Computed values

Q: What does SG4 give for MgLuScIn [F-43m, No. 216] (remark: without LO-TO splitting)?
A: The highest zone-center phonon frequency is 242 cm-1.

Q: What does LDA give for HgPb3S2Se2 [Pmm2, No. 25] (remark: without LO-TO splitting)?
A: The highest zone-center phonon frequency is 181 cm-1.

Q: What does r²SCAN give for In2Al3As4Sb [R3m, No. 160] (remark: without LO-TO splitting)?
A: The highest zone-center phonon frequency is 377 cm-1.

Task: estimate the PET-OMAD-S (machine-learned potential) result for ScZr2AgCu2Al3 [Amm2, No. 38] (remark: without LO-TO splitting).
Answer: highest zone-center phonon frequency 323 cm-1

Task: estimate the r²SCAN result for Si7C [P-4m2, No. 115] (remark: without LO-TO splitting).
Answer: highest zone-center phonon frequency 591 cm-1

Task: estimate the r²SCAN result for CaAuHg3 [I4mm, No. 107] (on the lattice of CaAuZn3) (remark: without LO-TO splitting).
Answer: highest zone-center phonon frequency 264 cm-1

Task: estimate the GGA-PBEsol result for Li5AgCu4 [Cmmm, No. 65] (-1.5% uniaxial strain along [100]) (remark: without LO-TO splitting).
Answer: highest zone-center phonon frequency 454 cm-1

Q: What does MACE-MPA-0 (machine-learned potential) give for Mo5Ru3 [P4/mmm, No. 123] (remark: without LO-TO splitting)?
A: The highest zone-center phonon frequency is 184 cm-1.